Computed values

[optB86b-vdW] an antiparallel bilayer of CdI2 sliding from AbC AcB to AbC BaC stacking, sites lettered from the bottom, anions in capitals (remark: not checked against measurements; sensitive to the choice of valence shells): formation energy of a shear domain wall within the FK model = 0.422 eV/nm, formation energy of a tensile domain wall within the FK model = 0.727 eV/nm, Frenkel–Kontorova soliton width for a tensile wall = 4.78 nm
[r²SCAN+rVV10] two-layer WSSe stack with atomic planes Se, W, S, S, W, Se from bottom to top, under interlayer sliding from AbA BcB into AbA CaC stacking, vertical pressure Pz = 4 GPa, site labels in bottom-up order, uppercase anions (remark: not checked against measurements): formation energy of a shear domain wall within the FK model = 1.504 eV/nm, formation energy of a tensile domain wall within the FK model = 2.387 eV/nm, Frenkel–Kontorova soliton width for a tensile wall = 4.40 nm
[LDA] Al2Se3 bilayer of the α-In2Se3 type, fourfold side down over fourfold side up, going from AcBbA BcCaB to AcBbA CaAbC stacking by sliding, stacking written from the bottom layer up, anion sites capitalized (remark: not checked against measurements): formation energy of a shear domain wall within the FK model = 0.697 eV/nm, formation energy of a tensile domain wall within the FK model = 1.184 eV/nm, Frenkel–Kontorova soliton width for a tensile wall = 8.23 nm